Simulation summary

Crystal; Space group; Case; Functional; Remark; Result
ordered RuCl2.5I0.5; Amm2; -; rev-vdW-DF2; -; density of states within about 0.4 eV of the Fermi level 0.718 states/eV per atom
Cu15In4; P4/mmm; -; r2SCAN+rVV10; -; density of states within about 0.4 eV of the Fermi level 0.298 states/eV per atom
WPt; Pmma; -; r2SCAN; -; density of states within about 0.4 eV of the Fermi level 0.554 states/eV per atom
La2FeZnC; P4/mmm; Ni at the Zn position (Ni_Zn), 1 in 6; HSE06; doubtful: the cells may be in different spin or electronic states, so their differences needn't come from the stated change; density of states within about 0.4 eV of the Fermi level 0.526 states/eV per atom
Sr2CuO3; Immm; Be substituting for Cu, 1 in 5; r2SCAN+SOC; doubtful: the average over energy may be far from the value at the Fermi level itself, and can even change the other way; density of states within about 0.4 eV of the Fermi level 0.127 states/eV per atom
CaPtAs; P-6m2; -; AM05; doubtful; density of states within about 0.4 eV of the Fermi level 0.419 states/eV per atom
Co3RuNi4Si4; Pm; -; r2SCAN; -; "density of states within about 0.4 eV of the Fermi level 0.465 states/eV per atom; spin polarisation near the Fermi level -32.21 %; shear modulus (Hill average) 87.13 GPa; Young's modulus (Hill average) 229.4 GPa; largest spin moment on one atom 1.300 μB; energy of mixing from CoNiSi and RuNiSi in the Pnma structure -14.27 meV/atom"
MgLa2Rh3Ge4; P-4m2; K substituting for La, 1 in 8; HSE03; -; density of states within about 0.4 eV of the Fermi level 0.516 states/eV per atom
β′-Mg9Si5; -; Au at the Si position (Au_Si) (site 3 of 3), 1 in 10; r2SCAN; -; density of states within about 0.4 eV of the Fermi level 0.223 states/eV per atom
Mo2C; P-31m; Au at the Mo position (Au_Mo), 16.7% Au; PBEsol; -; density of states within about 0.4 eV of the Fermi level 0.528 states/eV per atom
VWGeSi3; Amm2; -; r2SCAN; -; density of states within about 0.4 eV of the Fermi level 0.314 states/eV per atom
Zr5TiN6; P-3m1; neutral O in an interstitial position (O_i), 36-atom cell; r2SCAN+rVV10; -; density of states within about 0.4 eV of the Fermi level 0.307 states/eV per atom
Cr3Si; Pm-3n; Hf at the Cr position (Hf_Cr), 1 in 24; r2SCAN-L; -; density of states within about 0.4 eV of the Fermi level 0.683 states/eV per atom
TiTaSn4; I4/mcm; -; r2SCAN; -; density of states within about 0.4 eV of the Fermi level 0.572 states/eV per atom
Mg8In; I4/mmm; neutral N in an interstitial position (N_i), 27-atom cell; r2SCAN+D3(BJ); -; density of states within about 0.4 eV of the Fermi level 0.369 states/eV per atom
Sc3Cu; Immm; neutral Cu interstitial, 36-atom cell; HSE06; -; density of states within about 0.4 eV of the Fermi level 0.766 states/eV per atom